Calculated properties

| crystal | symmetry | theory | reflectivity (450 nm) [%] | reflectivity (550 nm) [%] | reflectivity (633 nm) [%] | reflectivity (650 nm) [%] |
|---|---|---|---|---|---|---|
| Cs3Ag2CaCl9 | P-3m1, #164 | r²SCAN+rVV10 | 2 | 12 | 13 | 10 |
| Ba2PdPt3Bi4 | P-4m2 | r²SCAN+rVV10 | 41 | 41 | 46 | 49 |
| HfTaC | Pnma, #62 | r2SCAN | 43 | 47 | 48 | 48 |
| NiPd3As2 | Ibam | r2SCAN | 45 | 48 | 50 | 51 |
| Zr2RhZn | P4/mmm, #123 | r2SCAN | 45 | 58 | 60 | 60 |
| Sr3Pd2P4 | C2/m, #12 | r2SCAN | 37 | 35 | 35 | 35 |
| Ca2Ag3Ge | Fmmm, #69 | r2SCAN | 61 | 57 | 62 | 63 |
| YMg9Pd3 | C2/m | r2SCAN | 52 | 68 | 73 | 74 |
| InGa7Sn2 | Cmmm | r2SCAN | 79 | 82 | 82 | 82 |
| Ti5S4 | I4/m | r2SCAN | 46 | 50 | 49 | 49 |
| Sc2CuAs | P21/m, #11 | r2SCAN | 43 | 35 | 38 | 40 |
| MgZrPd2Ag2In2 | P-4m2, #115 | r2SCAN | 44 | 47 | 55 | 56 |
| CaPd4P2 | Cmmm, #65 | r2SCAN | 47 | 54 | 56 | 57 |
| Sr4CuTi3O12 | Im-3m | r2SCAN | 12 | 10 | 18 | 16 |
| MgCuAgZn | F-43m, #216 | r2SCAN | 56 | 41 | 85 | 88 |
| MnTeF2 | R-3m, #166 | r²SCAN+U+rVV10 | 50 | 29 | 63 | 65 |
| MgAu5Zn | P4/mmm, #123 | r2SCAN | 54 | 81 | 84 | 85 |
| ZnGa3Al4 | Imm2 | r2SCAN | 88 | 88 | 89 | 88 |
| CaHf2Zr3N6 | C2/m, #12 | r2SCAN | 8 | 78 | 85 | 86 |
| TiIrPdAl | I-4m2 | r2SCAN | 52 | 50 | 50 | 51 |
| BaAuZnSn2 | I-4m2 | r2SCAN | 57 | 58 | 52 | 51 |
| cubic Sc3In | - | r2SCAN | 38 | 52 | 61 | 61 |
| Cr2P (dichromium phosphide) | P-62m, #189 | r2SCAN | 46 | 48 | 43 | 43 |
| Ni2FeSi | P4/mmm, #123 | r2SCAN | 58 | 67 | 64 | 64 |
| Sc2Zn5Al | Amm2, #38 | r2SCAN | 55 | 58 | 63 | 63 |
| PdIn6 | P4/mmm | r2SCAN | 86 | 86 | 86 | 87 |
| PtCu2Au | Pmmm, #47 | r2SCAN | 57 | 63 | 66 | 66 |
| Mn2FeAl3 | P4/mmm, #123 | r2SCAN | 48 | 54 | 56 | 56 |
| Ca2MgIr2Sn3 | Cm, #8 | r2SCAN | 42 | 44 | 45 | 46 |
| PaTcPO | P4/nmm | r2SCAN | 41 | 49 | 53 | 54 |
| NbV2Al4 | I4/mmm, #139 | r2SCAN | 48 | 53 | 49 | 49 |
| CaIrIn | Pnma, #62 | r2SCAN | 57 | 59 | 57 | 58 |